Calculated properties

According to DFT (PBEsol), nickel at the silicon position in MoSi2 in I4/mmm, tetragonal (remark: it's magnetic in only some functionals) has a local magnetic moment of the Ni defect atom along the cell's of 0.00 μB.